Calculated properties

* MgVSe2 (C2/m, #12): DFT (PBEsol) Se-site bond length averaged over the 6 nearest neighbours 2.659 Å
* YScTl2Se4 (P2/m, #10): hybrid DFT (HSE06) Se-site bond length averaged over the 6 nearest neighbours 3.059 Å